Within HSE06+SOC, the CdₓZn₁₋ₓO (x = 0.25)–ZnO heterointerface, pseudomorphic on Cd₀.₁₈₇₅Zn₀.₈₁₂₅O(0001) is found to have a ΔEc (ZnO relative to Cd₀.₂₅Zn₀.₇₅O) of 0.473 eV, a calculated energy gap of Cd₀.₂₅Zn₀.₇₅O of 1.90 eV and a calculated energy gap of ZnO of 2.47 eV.